Q: What does transition-state theory on rev-vdW-DF2//r²SCAN+rVV10 give for the etch step (*O)2SiF2 + H(g) → (*O)SiHF2 + *O• (H• breaking the Si-O back bond, from the Si side) on (0001)-oriented α-quartz (SiO$_2$) with surface fluorine at an areal density of 9.7 atoms/nm² (cell area 1.44 nm²) (remark: r2SCAN+rVV10 missed its lab check on barriers; a lower path may exist; semilocal DFT tends to lower or remove radicals' barriers)?
A: The log10 of the reaction rate per free site in s⁻¹ from the gas phase at 1 Torr and 25 °C is -27.8, the log10 of the reaction rate per free site in s⁻¹ from the gas phase at 1 Torr and 250 °C is -13.5 and the log10 of the reaction rate per free site in s⁻¹ from the gas phase at 1 Torr and 600 °C is -6.0.

Q: What does transition-state theory on r²SCAN+rVV10 give for the reaction SnH4(g) + H* → SnH3* + H2(g) (exchange with a surface group; the two bonds swap partners) at a surface Ge atom on H-covered Ge(001)-2×1 (2.56 nm² cell) (remark: not checked against measurements)?
A: The log10 of the reaction rate per free site in s⁻¹ from the gas at 1 Torr and 300 °C is -10.3, the log10 of the reaction rate per free site in s⁻¹ from the gas at 1 Torr and 400 °C is -8.3, the log10 of the reaction rate per free site in s⁻¹ from the gas at 1 Torr and 500 °C is -6.8, the log10 of the rate coefficient in s⁻¹ for crossing the barrier out of the adsorbed state at 300 °C is -2.4, the log10 of the rate coefficient in s⁻¹ for crossing the barrier out of the adsorbed state at 400 °C is -0.3 and the log10 of the rate coefficient in s⁻¹ for crossing the barrier out of the adsorbed state at 500 °C is 1.3.

Task: estimate the transition-state theory on HSE06-D3(BJ)//r²SCAN+rVV10 result for the etch step (*Si)2(*SiCl)SiCl + CF3(g) → (*Si)(*SiCl)SiCl(CF3) + *Si• (CF3• breaking the Si-Si back bond) on Si(100)(2×1) with two Cl atoms per dimer (one on each Si) (cell area 1.18 nm²) (remark: this method missed its lab check on barriers; a higher saddle may lie on the way; a lower path may exist; semilocal DFT tends to lower or remove radicals' barriers).
Answer: log10 of the reaction rate per free site in s⁻¹ from the gas phase at 1 Torr and 25 °C -16.7, log10 of the reaction rate per free site in s⁻¹ from the gas phase at 1 Torr and 250 °C -9.1, log10 of the reaction rate per free site in s⁻¹ from the gas phase at 1 Torr and 600 °C -4.9 and common logarithm of the rate coefficient in s⁻¹ for crossing the barrier from the adsorbed state at 25 °C -7.4